When a Pt2Cu3(001) slab in P42/m (7.6 Å thick) is calculated with optPBE-vdW, the calculated band gap is 0.0 eV.
We ran hybrid DFT (HSE06) on an Ag3ZnAl6(10-10) slab in P-3m1 (5.1 Å thick) and found that its calculated band gap is 0.0 eV.
When a slab cut parallel to the (001) plane of Fe2Pt (~11 Å thick, outermost Fe replaced by Ni) is calculated with PBEsol+DMFT, the calculated band gap is 0.0 eV.
We ran DFT (LDA) on a Ru3Ir(11-20) slab in P-6m2 (8.1 Å thick) and found that its calculated band gap is 0.0 eV.